{"formula": "N dangling bond (backed by two Si) near the interface of Si3N4 on GaN(1-100)", "case": "3.1 Å into the amorphous Si3N4 from interface 1, total charge 0, reaction: N• + H2 → N-H + H", "xc": "RPBE", "remark": "one path at one site in one model; not checked against measurements", "energy change from the isolated neutral dangling bond and gaseous H2 to the initial state [eV]": 1.28, "ETS relative to neutral DB + H2(g) [eV]": 1.56, "energy of the final state with respect to the neutral dangling bond plus free H2 [eV]": 0.72, "asymptotic reaction energy (separated reactants to separated products) [eV]": 0.56}
{"formula": "cubic indium oxide", "case": "defect pair of a nitrogen atom occupying an oxygen lattice site and a gallium atom occupying an indium lattice site, charge state +2, total spin 1/2, In site with CN = 6 (avg. In–O 2.19 Å), point group ≈ C1", "xc": "r²SCAN on HSE06 geometries", "net unpaired spin on all gallium atoms combined [electrons]": 0.00, "net unpaired spin on all indium atoms combined [electrons]": 0.02, "net unpaired spin on all nitrogen atoms combined [electrons]": 0.70, "net unpaired spin on all oxygen atoms combined [electrons]": 0.28}
{"formula": "rhombohedral LaAlO3", "sg": "R-3c", "case": "interstitial Ag", "xc": "r²SCAN with HSE06 band edges", "remark": "a lower state may be missing; the guest may have taken a host atom's site; not converged with the cell's size; less sure for a partly filled d or f shell; r2SCAN misplaces the host's 4f levels; the host's gap may be too narrow", "ε(+/-) − Ev [eV]": 4.91, "Ec − ε(+/-) [eV]": 0.41}
{"formula": "gas-phase ligand exchange SiCl(CH3)3 + SiCl(CH3)3 → SiCl2(CH3)2 + Si(CH3)4", "xc": "PW6B95-D3(BJ) on a saddle from the learned potential OrbMol-v2", "remark": "not checked against measurements; DFT didn't confirm this saddle", "electronic energy of the transition state for step 2 of 2 on the singlet pathway relative to the separated reactants [kJ mol⁻¹]": 204.8}